Simulation summary

H_i near the interface of nitrided SiO₂ with polar-face 4H-SiC (1.0 Å into the 4H-SiC from interface 1, the Si face, (0001), of 4H-SiC against nitrided SiO2, bonded to 1 C + 1 Si at charge +1, bonded to 2 Si at charge -1) was studied in HISS (remark: one site in one model; its depth differs with its charge; the same calculation in HSE06 missed its lab check), where its +1/-1 trap level above the valence band edge of 4H-SiC equals 2.36 eV.